compound & symmetry & case & theory & remark & total spin moment m$_s$ of the cell [μB] & highest spin moment of any atom [μB] \\
\hline
inverse spinel MgIn$_2$O$_4$ & No. 74 & substitutional Cd on the In site (6-fold site), sublattice concentration 1/8 & DFT-LDA & - & 0.999 & 0.145 \\
Ca$_2$CdO$_3$ & No. 164 & substitutional Cl on the O site (next to 3 Ca and 3 Cd), sublattice concentration 1/12 & r²SCAN & doubtful: the moment doesn't fit the electron count, so bands are partly filled on this k-mesh & 0.555 & 0.067 \\